First-principles data

| Crystal | Space group | Case | Theory | Remark | Static k value |
|---|---|---|---|---|---|
| Lu2 Mg1 O6 Si1 | I4/m | - | PBEsol | - | 40.9 |
| Ag3TiF7 | R3m | +2% uniaxial strain along [11-20] | r2SCAN | - | 9.4 |
| KCuCl2 | I-42d | +1.5% biaxial strain in the (001) plane, other dimensions held | PBEsol | doubtful | 10.8 |
| ordered Mg0.5Cd0.5Se | P1 | - | PBEsol | doubtful | 10.2 |
| YInS3 | Pnma | - | r²SCAN+D3(BJ)-ATM | - | 23.1 |
| ordered MgSe0.5Te0.5 | P3m1 | - | r²SCAN+D3(BJ) | - | 7.1 |
| Mg3 S2 Se1 Te3 Zn3 | Cm | -1% uniaxial strain along [010] | PBEsol | - | 9.4 |
| Ag1 Cs1 Rb1 Sb1 | Ama2 | +1.5% biaxial strain in the (001) plane | r2SCAN | - | 11.3 |
| Lu1 O6 Sb1 Sn1 | P312 | - | r²SCAN+D3(BJ) | - | 11.6 |
| Al2 Se1 Si1 | I-42d | - | r2SCAN | - | 11.8 |
| Be1 Cd1 S1 Se1 | P3m1 | - | r2SCAN | - | 8.6 |
| Cl2 Cs1 | I4/mmm | -1.5% uniaxial strain along [100] | PBEsol | - | 9.2 |
| In2 Mg1 O6 Si1 | R-3 | - | LDA | - | 22.6 |
| MgCd3S4 | P-43m | - | r²SCAN+D4 | - | 8.1 |
| Bi6 O12 W1 | R-3 | +1.5% shear strain between [1-100] and [11-20] | r2SCAN | - | 51.1 |
| B2 O5 Sr1 Zn1 | C2 | - | r²SCAN+D4 | - | 7.8 |